Simulation summary

We ran DFT-HSE06 on monoclinic LaSb3Se6 in No. 11 and found that its calculated band gap is 1.18 eV.